Task: estimate the PBEsol (partly with r2SCAN force constants) + T-matrix and Boltzmann transport result for Te on C's site in C in Fd-3m (charge +1, 1 unpaired electron, no free-carrier scattering, 1e20 defects/cm³, 300 K, relaxation-time approximation) (remark: the same calculation in r2SCAN missed its lab check on dopants that give free carriers; leaves out scattering by the defect's spin or reorientation; from a small supercell, whose images affect the defect strongly).
Answer: phonon frequency at 50% cumulative lattice thermal conductivity 14 THz and phonon MFP Λ at κ_cum/κ_L = 50% 76 nm

Q: What does PBEsol (partly with r2SCAN force constants) + T-matrix and Boltzmann transport give for the point defect B_O in bixbyite In2O3 in Ia-3 (charge state +5, off-site B (interstitial–vacancy-like), free-carrier scattering neglected, defect concentration 1×10²⁰ cm⁻³, 300 K, RTA) (remark: the same calculation in r2SCAN missed its lab check on dopants that give free carriers; the defect's scattering is probably a little low)?
A: The phonon frequency at 50% cumulative lattice thermal conductivity is 1.1 THz and the phonon MFP Λ at κ_cum/κ_L = 50% is 160 nm.

Task: estimate the r2SCAN + T-matrix and Boltzmann transport result for the point defect W_Ga in alpha-Ga2O3 (defects of charge +3 at 1×10²⁰ cm⁻³, 300 K, single-mode relaxation time approximation, no scattering by free electrons or holes) (remark: this method missed its lab check on dopants that give free carriers; the defect's scattering is probably a little low).
Answer: phonon frequency at 50% cumulative lattice thermal conductivity 2.2 THz and phonon MFP Λ at κ_cum/κ_L = 50% 57 nm

Q: What does r2SCAN + T-matrix and Boltzmann transport give for the point defect F_i in GaN (defects of charge +1 at 1×10²⁰ cm⁻³, 300 K, single-mode relaxation time approximation, no scattering by free electrons or holes) (remark: this method missed its lab check on dopants that give free carriers; the defect's scattering is probably a little low; rough, as an atom is too loosely held to be harmonic; its structure depends on the supercell's size)?
A: The phonon frequency at 50% cumulative lattice thermal conductivity is 2.9 THz and the phonon MFP Λ at κ_cum/κ_L = 50% is 270 nm.

Q: What does PBEsol (partly with r2SCAN force constants) + T-matrix and Boltzmann transport give for the point defect As_i in wurtzite BeO in P63mc (defects of charge +3 at 1×10²⁰ cm⁻³, 300 K, single-mode relaxation time approximation, no scattering by free electrons or holes) (remark: the same calculation in r2SCAN missed its lab check on dopants that give free carriers; the defect's scattering is probably a little low)?
A: The phonon frequency at 50% cumulative lattice thermal conductivity is 8.0 THz and the phonon MFP Λ at κ_cum/κ_L = 50% is 26 nm.

Q: What does HSE06 (partly with r2SCAN force constants) + T-matrix and Boltzmann transport give for the point defect Ir_Ga in GaAs (net charge +1, 1 unpaired e⁻, 1E20 defects/cc, temperature 300 K, relaxation-time approx., free-carrier scattering omitted) (remark: the same calculation in r2SCAN missed its lab check on dopants that give free carriers; the defect's scattering is probably a little low; leaves out scattering by the defect's spin or reorientation; rough, as its electronic state depends on the k-points)?
A: The phonon frequency at 50% cumulative lattice thermal conductivity is 2.5 THz and the phonon MFP Λ at κ_cum/κ_L = 50% is 50 nm.

Q: What does r2SCAN + T-matrix and Boltzmann transport give for the point defect Ta_Al in zinc-blende AlP in F-43m (defects of charge +2 at 1×10²⁰ cm⁻³, 300 K, single-mode relaxation time approximation, no scattering by free electrons or holes) (remark: this method missed its lab check on dopants that give free carriers; the defect's scattering is probably a little low)?
A: The phonon frequency at 50% cumulative lattice thermal conductivity is 3.8 THz and the phonon MFP Λ at κ_cum/κ_L = 50% is 53 nm.